DFT results

Task: estimate the OFR2 result for Hf₂NiCu₃AlGa (space group P3m1) ((1,1) superlattice) (remark: doubtful: it includes the strain energy of another functional's geometry).
Answer: formation energy from the elements -0.41 eV atom⁻¹

Q: What does rMS-RPBEl give for HfCu₃ (space group Pm-3m)?
A: The formation energy from the elements is 0.10 eV atom⁻¹.

Task: estimate the LDA result for Ti6InSn (space group Pmm2) (1 + 1 superlattice) (remark: doubtful: it includes the strain energy of another functional's geometry).
Answer: formation energy from the elements -0.25 eV atom⁻¹

Task: estimate the r2SCAN result for Sc4AuCu2Cd (space group R-3m).
Answer: formation energy from the elements -0.43 eV atom⁻¹

Task: estimate the HSE06 result for Cu3Ag3Al2 (space group P21/m) (2 + 2 superlattice).
Answer: formation energy from the elements -0.07 eV atom⁻¹

Q: What does WC give for PtGeO (space group Pca21) (remark: doubtful: it includes the strain energy of another functional's geometry)?
A: The formation energy from the elements is -0.84 eV atom⁻¹.

Task: estimate the PBEsol result for CaUSi₄ (space group I-4m2) ((1,1) superlattice).
Answer: formation energy from the elements -0.32 eV atom⁻¹

Q: What does PET-OMat-S (machine-learned potential) give for Mn₂CoIrPt₄ (space group P4/mmm) ((2,2) superlattice) (remark: not the ground state)?
A: The formation energy from the elements is -0.25 eV atom⁻¹.

Task: estimate the MACE-MPA-0 (machine-learned potential) result for TiTa (space group Pmmn).
Answer: formation energy from the elements 0.07 eV atom⁻¹

Task: estimate the MACE-MPA-0 (machine-learned potential) result for RhCu₄ (space group I4/m).
Answer: formation energy from the elements 0.02 eV atom⁻¹

Q: What does mBEEF give for Ag₂BiSb (space group Pmma) ((1,1) superlattice) (remark: doubtful: it includes the strain energy of another functional's geometry)?
A: The formation energy from the elements is 0.07 eV atom⁻¹.

Q: What does MACE-MPA-0 (machine-learned potential) give for MgAsP (space group C222) ((2,2) superlattice)?
A: The formation energy from the elements is -0.27 eV atom⁻¹.

Measurements on MnMoO4 (C2/m) find a formation enthalpy of -284.8 kcal/mol (298 K, solution calorimetry).
Q: What does SCAN+rVV10 give for wolframite-type MnMoO4 (space group P2/c) (remark: not the ground state; doubtful: it includes the strain energy of another functional's geometry)?
A: The formation energy from the elements is -2.24 eV atom⁻¹.

Task: estimate the PBEsol result for Fe₃Co₄Cu (space group P4/mmm).
Answer: formation energy from the elements 0.03 eV atom⁻¹

Task: estimate the PET-OMat-S (machine-learned potential) result for BaSrSn₂N₄ (space group P222₁) ((2,2) superlattice).
Answer: formation energy from the elements -0.34 eV atom⁻¹

Q: What does r2SCAN give for Ni₄In₃Sn₃ (space group P2/c) ((2,2) superlattice)?
A: The formation energy from the elements is -0.12 eV atom⁻¹.